Calculated properties

Calculations on an In atom (with a share of the trapped electrons; neighbours O at 2.08, 2.26, 2.27 and 2.49 Å; nearest metal Ga at 2.61 Å; 1.78 Å from the defect) at an O vacancy (charge 0; the missing O was bonded to 1 In, 1 Ga and 1 Zn; nearest metals Ga at 1.5 Å, Zn at 1.8 Å, In at 1.8 Å, In at 3.4 Å and Zn at 3.4 Å) in amorphous InGaZnO$_4$ generated with a cooling rate of 3 K/ps with r2SCAN meta-GGA (remark: such values missed their lab check, which had only other elements; a learned potential made the glass) yield a C_Q(¹¹⁵In) of -409 MHz and an asymmetry parameter η of the electric field gradient tensor of 0.68.

With r²SCAN+rVV10, we obtain for the reaction Si-O + HF → Si-F + H-O of one molecule with one Si-O bond in vitreous SiO$_2$ (before the molecule approaches to attack Si with 4 O neighbours, at one 1.62 Å bond chosen for a low-lying transition state, the departing O joined to 2 Si at 128° to the bond) (remark: a learned potential made the glass) an attacked-Si Bader charge of 3.26 e and a leaving O Bader charge of -1.62 e.